Computed values

* tetragonal AlC2HgSc6 (space group #123), under biaxial strain of -2.25% in the (001) plane, other dimensions fixed: PET-OMat-S (machine-learned potential) ΔE vs. the undeformed cell 14.84 meV/atom, average in-plane normal stress (+ tensile, − compressive) -6.023 GPa
* CuPt-ordered AsGa2P, under biaxial strain of +1.5% in the (11-20) plane, other dimensions fixed: GFN1-xTB (tight binding) ΔE vs. the undeformed cell 4.644 meV/atom, average in-plane normal stress (+ tensile, − compressive) 2.085 GPa
* CdHgSSe (space group R3m), -4.5% biaxial strain in the (0001) plane, other dimensions held: PET-OMAD-S (machine-learned potential) ΔE vs. the undeformed cell 45.87 meV/atom, average in-plane normal stress (+ tensile, − compressive) -6.707 GPa
* tetragonal Al4Cu15 (space group #123), (001)-plane biaxial strain: -1%: EAM (force field) ΔE vs. the undeformed cell 0.969 meV/atom, average in-plane normal stress (+ tensile, − compressive) -1.279 GPa